Simulation summary

Task: estimate the r2SCAN meta-GGA result for a neutral As-site vacancy (site 3 of 5) in In4Ga2PAs5 (Pm, no. 6) (24-atom cell) (remark: doubtful).
Answer: total spin magnetic moment of the cell 0.409 Bohr magnetons and maximum local spin moment 0.050 Bohr magnetons

Q: What does r2SCAN meta-GGA give for a Ca atom occupying an Y lattice site (site 2 of 2) in yttrium indium oxide (YInO3) (P63cm, no. 185) (1 in 6)?
A: The total spin magnetic moment of the cell is 1.001 Bohr magnetons and the maximum local spin moment is 0.096 Bohr magnetons.